When trigonal YNi2P2 (space group P-3m1, trigonal) is calculated with M06-SX, the density of states within about 0.2 eV of the Fermi energy is 0.413 states/eV per atom.
We ran WC on tetragonal ZrAuGa2 (space group P4/mmm, tetragonal) and found that its density of states within about 0.2 eV of the Fermi energy is 0.366 states/eV per atom and its Fermi velocity averaged over the Fermi surface is 6.350 10⁵ m/s.
When Ti2SnN (space group R-3m) is calculated with MS-PBEl, the density of states within about 0.2 eV of the Fermi energy is 0.742 states/eV per atom and the Fermi velocity averaged over the Fermi surface is 3.734 10⁵ m/s.
When VIr (space group I41/amd) is calculated with DFT (PBEsol), the density of states within about 0.2 eV of the Fermi energy is 1.001 states/eV per atom, the Fermi velocity averaged over the Fermi surface is 3.233 10⁵ m/s, the orientationally averaged unscreened plasma frequency is 5.405 eV, the ħω_p,ab is 5.408 eV, the unscreened plasma frequency along c is 5.400 eV and the bulk resistivity × MFP, directional mean is 7.674 10⁻¹⁶ Ω m².
We ran DFT (PBEsol) on orthorhombic In4GaP3Bi2 (space group Imm2, orthorhombic) and found that its density of states within about 0.2 eV of the Fermi energy is 0.099 states/eV per atom.
We ran HSEsol on trigonal Pt3TeSSe4 (space group P3m1, trigonal) (-1% equibiaxial strain in (0001)) and found that its density of states within about 0.2 eV of the Fermi energy is 0.106 states/eV per atom.
When tetragonal Y2RhNi (space group P4/mmm, tetragonal) is calculated with DFT (r2SCAN) (remark: doubtful), the density of states within about 0.2 eV of the Fermi energy is 0.508 states/eV per atom.
We ran optB86b-vdW on Rh3Ag2Sb (space group P-3m1) (+2.4% biaxial strain in the (0001) plane, other dimensions held) and found that its density of states within about 0.2 eV of the Fermi energy is 0.973 states/eV per atom.
When In4AlN3Sb2 (space group Imm2) is calculated with DFT (PBEsol), the density of states within about 0.2 eV of the Fermi energy is 0.191 states/eV per atom.
We ran hybrid DFT (HSE06) on Rh7In (space group Fm-3m) and found that its density of states within about 0.2 eV of the Fermi energy is 0.801 states/eV per atom.
We ran LAK on TiAl (space group P-6m2) and found that its density of states within about 0.2 eV of the Fermi energy is 1.142 states/eV per atom and its Fermi velocity averaged over the Fermi surface is 3.203 10⁵ m/s.
We ran r²SCAN+SOC on Ta4CN3 (space group P2/m) and found that its density of states within about 0.2 eV of the Fermi energy is 0.302 states/eV per atom.
We ran optB88-vdW on TaPd5 (space group Cmmm) (+2.4% biaxial strain in the (010) plane) and found that its density of states within about 0.2 eV of the Fermi energy is 0.541 states/eV per atom.
When orthorhombic Sn5Ge2Si3 (space group Imm2, orthorhombic) (-1.6% equibiaxial strain in (100)) is calculated with OFR2, the density of states within about 0.2 eV of the Fermi energy is 0.100 states/eV per atom.
When rhombohedral YC6 (space group R-3m, rhombohedral) is calculated with HSEsol, the density of states within about 0.2 eV of the Fermi energy is 0.177 states/eV per atom.
When orthorhombic Ti2NbMoAl4 (space group Pmmm, orthorhombic) is calculated with hybrid DFT (HSE06), the density of states within about 0.2 eV of the Fermi energy is 0.316 states/eV per atom.
When tetragonal NbAg4 (space group I4/m, tetragonal) (-3% equibiaxial strain in (001)) is calculated with hybrid DFT (HSE06), the density of states within about 0.2 eV of the Fermi energy is 0.572 states/eV per atom, the ΔE vs. the undeformed cell is 12.81 meV atom⁻¹ and the average in-plane stress (tensile positive) is -4.630 GPa.
When tetragonal WCo4Al3 (space group I4/mmm, tetragonal) is calculated with DFT (r2SCAN), the density of states within about 0.2 eV of the Fermi energy is 0.280 states/eV per atom, the near-EF spin polarization is 82.56 % and the highest spin magnetic moment among all atomic sites is 0.913 μB.
When tetragonal La3Zn (space group P4/mmm, tetragonal) is calculated with DFT (LDA), the density of states within about 0.2 eV of the Fermi energy is 1.295 states/eV per atom and the Fermi velocity averaged over the Fermi surface is 3.283 10⁵ m/s.
When orthorhombic Nb2PtPd3 (space group Pmm2, orthorhombic) is calculated with HSE12s, the density of states within about 0.2 eV of the Fermi energy is 0.501 states/eV per atom.
We ran optB88-vdW on orthorhombic tantalum arsenide (space group Immm, orthorhombic) (lattice fixed to that of TaSi) and found that its density of states within about 0.2 eV of the Fermi energy is 0.613 states/eV per atom and its Fermi velocity averaged over the Fermi surface is 4.969 10⁵ m/s.
We ran DFT (r2SCAN) on tetragonal AlLaPt (space group P4/nmm, tetragonal) and found that its density of states within about 0.2 eV of the Fermi energy is 0.549 states/eV per atom, its orientationally averaged unscreened plasma frequency is 4.498 eV, its ħω_p,ab is 5.063 eV, its unscreened plasma frequency along c is 3.068 eV, its bulk resistivity × MFP, directional mean is 13.98 10⁻¹⁶ Ω m² and its basal-plane ρλ is 11.34 10⁻¹⁶ Ω m².
When trigonal Co2Zn2Ge (space group P-3m1, trigonal) (-2.4% axial strain in the [11-20] direction) is calculated with hybrid DFT (HSE06), the density of states within about 0.2 eV of the Fermi energy is 0.381 states/eV per atom, the ΔE vs. the undeformed cell is 4.322 meV atom⁻¹ and the stress along the uniaxial loading direction (positive for tension) is -3.986 GPa.
When tetragonal TiIrAl5 (space group P4/mmm, tetragonal) is calculated with OFR2, the density of states within about 0.2 eV of the Fermi energy is 0.417 states/eV per atom.